Task: estimate the HSE06 result for an Ag substitutional on Zn next to a Zn monovacancy in ZnO (charge -2, spin 1/2, about Cs symmetry, nucleus: O with 3 Zn at 1.92 to 1.97 Å and 1 Ag at 2.07 Å, 2.07 Å from the atom with the most spin).
Answer: isotropic ¹⁷O hyperfine coupling a -13.4 MHz, axial ¹⁷O hyperfine coupling b (A∥ = a + 2b) -12.6 MHz, quadrupole coupling eQVzz/h of ¹⁷O -0.91 MHz, field-gradient asymmetry η 0.02, net spin on the atom (in its Voronoi cell) 0.072 electrons and net s spin on the atom (in its PAW sphere) 0.002 electrons

Task: estimate the r2SCAN on HSE06 geometries result for W on Hf's site next to Y on Hf's site in HfZrO4 in Pc (polar orthorhombic phase, Hf and Zr in alternate (001) planes, charge -1, spin 1, about C1 symmetry, nucleus: O with 1 W at 2.06 Å, 2 Zr at 2.11 to 2.22 Å and 1 Y at 2.35 Å, 2.06 Å from the atom with the most spin) (remark: in a test radical the isotropic part was over 25% off the all-electron value).
Answer: isotropic ¹⁷O hyperfine coupling a -2.58 MHz and axial ¹⁷O hyperfine coupling b (A∥ = a + 2b) 2.43 MHz

Task: estimate the r2SCAN on HSE06 geometries result for Sc on Hf's site next to Ta on Hf's site in HfO2 in Pca21 (charge +1, spin 1/2, about C1 symmetry, nucleus: O with 2 Hf at 2.02 to 2.12 Å and 1 Sc at 2.14 Å, 2.67 Å from the atom with the most spin) (remark: the electron may be partly the host's own; in a test radical the isotropic part was over 25% off the all-electron value).
Answer: isotropic ¹⁷O hyperfine coupling a -10.5 MHz and axial ¹⁷O hyperfine coupling b (A∥ = a + 2b) -11.6 MHz

Q: What does HSE06 give for a Hf substitutional on Al next to a Zr substitutional on Al in α-Al2O3 (charge -1, spin 1/2, about C1 symmetry, nucleus: O with 2 Al at 1.74 to 1.82 Å, 1 Hf at 2.09 Å and 1 Zr at 2.11 Å, 2.11 Å from the atom with the most spin)?
A: The isotropic ¹⁷O hyperfine coupling a is 1.68 MHz, the axial ¹⁷O hyperfine coupling b (A∥ = a + 2b) is -3.73 MHz, the quadrupole coupling eQVzz/h of ¹⁷O is -2.30 MHz, the field-gradient asymmetry η is 0.42, the net spin on the atom (in its Voronoi cell) is 0.051 electrons and the net p spin on the atom (in its PAW sphere) is 0.013 electrons.

Q: What does HSE06 give for a F substitutional on O next to a F substitutional on O in alpha-quartz GeO2 (charge -1, spin 1/2, about C1 symmetry, nucleus: O with 2 Ge at 1.72 to 1.82 Å, 1.82 Å from the atom with the most spin, the lower in isotropic coupling's size of 2 such) (remark: this charge is never the stable one)?
A: The isotropic ¹⁷O hyperfine coupling a is -84.3 MHz, the axial ¹⁷O hyperfine coupling b (A∥ = a + 2b) is -8.65 MHz, the quadrupole coupling eQVzz/h of ¹⁷O is -7.19 MHz, the field-gradient asymmetry η is 0.66, the net spin on the atom (in its Voronoi cell) is 0.059 electrons and the net s spin on the atom (in its PAW sphere) is 0.009 electrons.

Q: What does HSE06 give for a N substitutional on O next to a Ti substitutional on Hf in HfSiO4 in I41/amd (charge 0, spin 1/2, about Cs symmetry, nucleus: O with 1 Si at 1.63 Å and 2 Hf at 2.11 to 2.28 Å, 2.86 Å from the atom with the most spin, mean of 2 alike)?
A: The isotropic ¹⁷O hyperfine coupling a is -6.22 MHz, the axial ¹⁷O hyperfine coupling b (A∥ = a + 2b) is -3.14 MHz, the net spin on the atom (in its Voronoi cell) is 0.018 electrons, the net s spin on the atom (in its PAW sphere) is 0.001 electrons and the net p spin on the atom (in its PAW sphere) is 0.014 electrons.

Task: estimate the DD-PBE0 on HSE06 geometries result for a C substitutional on O next to a Mg substitutional on Zr in monoclinic ZrO2 in P21/c (charge +1, spin 1/2, on the O site with 3 Zr at a mean 2.09 Å, about C1 symmetry, nucleus: O with 4 Zr at 2.14 to 2.33 Å, 2.62 Å from the atom with the most spin) (remark: this charge is never the stable one).
Answer: isotropic ¹⁷O hyperfine coupling a -8.91 MHz, axial ¹⁷O hyperfine coupling b (A∥ = a + 2b) -1.94 MHz, quadrupole coupling eQVzz/h of ¹⁷O -0.95 MHz and net spin on the atom (in its Voronoi cell) 0.017 electrons

Q: What does PBEsol on HSE06 geometries give for Hf on La's site next to interstitial O in hexagonal La2O3 in P-3m1 (charge 0, spin 1/2, about Cs symmetry, nucleus: O with 1 O at 2.13 Å and 5 La at 2.42 to 2.97 Å, with the most spin) (remark: this charge is never the stable one)?
A: The isotropic ¹⁷O hyperfine coupling a is -75.1 MHz, the axial ¹⁷O hyperfine coupling b (A∥ = a + 2b) is -65.6 MHz, the quadrupole coupling eQVzz/h of ¹⁷O is -6.53 MHz and the net spin on the atom (in its Voronoi cell) is 0.441 electrons.

Q: What does r2SCAN on HSE06 geometries give for a C substitutional on O next to a Li substitutional on Ga in monoclinic Ga2O3 (charge +1, spin 1/2, on the Ga site with 6 O at a mean 2.00 Å and the O site with 4 Ga at a mean 2.01 Å, about Cs symmetry, nucleus: O with 1 C at 1.39 Å and 1 Ga at 1.90 Å, 1.39 Å from the atom with the most spin, mean of 2 alike) (remark: this charge is never the stable one; in a test radical the isotropic part was over 25% off the all-electron value)?
A: The isotropic ¹⁷O hyperfine coupling a is -33.7 MHz and the axial ¹⁷O hyperfine coupling b (A∥ = a + 2b) is -15.0 MHz.

Q: What does DD-PBE0 on HSE06 geometries give for an Al substitutional on Si in ZrSiO4 in I41/amd (charge +1, spin 1, about C2 symmetry, nucleus: O with 1 Si at 1.63 Å and 2 Zr at 2.14 to 2.28 Å, 2.81 Å from the atom with the most spin, mean of 2 alike) (remark: a lower, rearranged state exists)?
A: The isotropic ¹⁷O hyperfine coupling a is -1.28 MHz, the axial ¹⁷O hyperfine coupling b (A∥ = a + 2b) is -2.02 MHz, the quadrupole coupling eQVzz/h of ¹⁷O is -2.50 MHz and the net spin on the atom (in its Voronoi cell) is 0.020 electrons.

Task: estimate the PBEsol on HSE06 geometries result for a Ga substitutional on Mg next to a Ga substitutional on Mg in MgO (charge +1, spin 1/2, about C2v symmetry, nucleus: O with 1 Ga at 2.03 Å and 5 Mg at 2.12 to 2.20 Å, 3.67 Å from the atom with the most spin, mean of 2 alike) (remark: this charge is never the stable one).
Answer: isotropic ¹⁷O hyperfine coupling a -16.6 MHz, axial ¹⁷O hyperfine coupling b (A∥ = a + 2b) -0.39 MHz, quadrupole coupling eQVzz/h of ¹⁷O -2.50 MHz and net spin on the atom (in its Voronoi cell) 0.004 electrons